Calculated properties

We ran optB86b-vdW on BaNbSbO6 (Cm, no. 8) and found that its volume per atom is 15.9 Å³/atom.
When MnAgF6 (R-3) (on the lattice of ReAgF6) is calculated with PBEsol+DMFT, the highest long-lived on-site d-electron moment in the paramagnetic (PM) phase is 3.003 μB and the largest equal-time local magnetic moment of any d shell is 3.174 μB.
When D019 Ti3In (P6_3/mmc, no. 194) is calculated with AM05, the electronic density of states near the Fermi level (within about 0.2 eV) is 0.995 states/eV per atom.
When NbSi5C4Ge2 (P3m1, no. 156) is calculated with vdW-DF-cx, the electronic density of states near the Fermi level (within about 0.4 eV) is 0.297 states/eV per atom.
We ran PET-MAD-S 1.6 (machine-learned potential) on In5GaP4As2 (P3m1) (remark: without LO-TO splitting) and found that its highest-frequency Γ mode without LO–TO splitting is 354 cm⁻¹.
When TaNbWRu3 (Pm, no. 6) is calculated with DFT (PBEsol), the volume per atom is 15.2 Å³/atom.
When CaScSe2 (P4/mmm, no. 123) (on the lattice of CaYSe2) is calculated with DFT (PBEsol), the electronic density of states near the Fermi level (within about 0.2 eV) is 0.464 states/eV per atom, the ⟨vF⟩ is 5.139 10⁵ m/s, the direction-averaged ωp is 3.898 eV, the in-plane Drude plasma frequency is 3.932 eV, the ħω_p,c is 3.828 eV and the direction-averaged resistivity scaling figure of merit (ρ0λ) is 18.09 10⁻¹⁶ Ω m².
We ran DFT (PBEsol) on Sr6SeSTe4 (C2/m, no. 12) and found that its mean clamped-ion dielectric constant is 5.950 and its n∞ (orientational average) is 2.439.
When WIr2 (Cmcm, no. 63) (on the lattice of WNi2) is calculated with DFT (PBEsol), the electronic density of states near the Fermi level (within about 0.2 eV) is 0.550 states/eV per atom, the direction-averaged ωp is 5.732 eV and the direction-averaged resistivity scaling figure of merit (ρ0λ) is 8.647 10⁻¹⁶ Ω m².
When In3Ga3N4As2 (P3m1) is calculated with r2SCAN meta-GGA, the volumetric mass density is 6.220 g cm⁻³, the average distance from each atom to its closest neighbor is 2.126 angstrom, the a-axis length is 3.612 angstrom, the unit-cell edge length c is 17.95 angstrom and the avg. NN distance at the N site (4 neighbors) is 2.121 angstrom.
When La2SnPbO2 (P4mm) is calculated with DFT (PBEsol), the volume per atom is 23.1 Å³/atom.
We ran HISS+SOC on HgSnSe (Cmme, no. 67) (+1% biaxial strain in the (001) plane) and found that its electronic density of states near the Fermi level (within about 0.2 eV) is 0.088 states/eV per atom.